interface between Zr and BAs(001)
functional: DFT (r2SCAN)
interfacial energy: -0.81 J/m2

GdSi on BeTe(001)
functional: DFT (r2SCAN)
interfacial energy: -0.03 J/m2

crystalline Hf₃Al–amorphous ZrO₂ interface, interfacial oxygen 7 nm⁻²
functional: DFT (r2SCAN)
remark: a learned potential made the glass
work function of the separated electrode: 3.915 eV
work of separation W_sep without relaxation: 3.570 J/m2

Zr(0001)/Al-ended 211 MAX-type Ti₂AlC(0001)
functional: r2SCAN+rVV10
interfacial spacing d: 2.39 Å

InAs(110) [F4̄3m] with a CdSe(110) [F4̄3m] overlayer, coincidence cell 2
functional: r2SCAN+rVV10
work of separation W_sep: 0.47 J/m2
minimum atom–atom separation across the interface: 2.45 Å
interface dipole: 0.14 eV

β-Al0.25In0.25Ga1.5O3/β-Al0.5In0.25Ga1.25O3 on β-Ga2O3(010)
functional: a dielectric-dependent hybrid + spin-orbit coupling
conduction band offset ΔEc (positive if lower in β-Al₀.₂₅In₀.₂₅Ga₁.₅O₃): 0.234 eV
theoretical band gap Eg of β-Al₀.₂₅In₀.₂₅Ga₁.₅O₃: 5.016 eV
theoretical band gap Eg of β-Al₀.₅In₀.₂₅Ga₁.₂₅O₃: 5.172 eV

Cu3Au(111) on Ti-ended CaTiO3(010) (orthorhombic perovskite structure)
functional: r2SCAN+rVV10 with HSE06 band edges
barrier height ΦBn: 0.47 eV

P63/mmc GaSe(0001) on P-31m CdAs2O6(10-11)
functional: r2SCAN+rVV10
ideal work of separation: 0.32 J/m2
closest atomic contact across the interface: 2.96 Å
interface dipole: -0.47 eV

Si₁₋ₓGeₓ (x = 0.625)/Si₁₋ₓGeₓ (x = 0.78125) heterojunction on a (001) Si substrate
functional: HSE06 + spin-orbit coupling
conduction band offset ΔEc (positive if lower in Si₀.₃₇₅Ge₀.₆₂₅): 0.061 eV
valence band offset ΔEv (positive if lower in Si₀.₂₁₈₇₅Ge₀.₇₈₁₂₅): -0.164 eV
theoretical band gap Eg of Si₀.₃₇₅Ge₀.₆₂₅: 0.693 eV
theoretical band gap Eg of Si₀.₂₁₈₇₅Ge₀.₇₈₁₂₅: 0.590 eV

Re(101̄1) [P6₃/mmc] with a Cr₃C(001) [Pnma] overlayer
functional: r2SCAN+rVV10
ideal work of separation: 6.81 J/m2
closest atomic contact across the interface: 2.32 Å
ΔΦ (Cr₃C relative to Re): -0.69 eV

AlAs₁₋ₓPₓ (x = 0.1875)/InₓGa₁₋ₓAs (x = 0.1875) heterojunction on a (001) In₀.₅Ga₀.₅P substrate
functional: HSE06 + spin-orbit coupling
conduction band offset ΔEc (positive if lower in AlAs₀.₈₁₂₅P₀.₁₈₇₅): -0.201 eV
valence band offset ΔEv (positive if lower in In₀.₁₈₇₅Ga₀.₈₁₂₅As): -0.715 eV
theoretical band gap Eg of AlAs₀.₈₁₂₅P₀.₁₈₇₅: 1.946 eV
theoretical band gap Eg of In₀.₁₈₇₅Ga₀.₈₁₂₅As: 1.030 eV

β-(AlₓGa₁₋ₓ)₂O₃ (x = 0.375)/β-Al₁.₂₅In₀.₂₅Ga₀.₅O₃ heterojunction on a (001) β-Ga₂O₃ substrate
functional: a dielectric-dependent hybrid + spin-orbit coupling
conduction band offset ΔEc (positive if lower in β-Al₀.₇₅Ga₁.₂₅O₃): 0.015 eV
theoretical band gap Eg of β-Al₀.₇₅Ga₁.₂₅O₃: 5.714 eV
theoretical band gap Eg of β-Al₁.₂₅In₀.₂₅Ga₀.₅O₃: 5.923 eV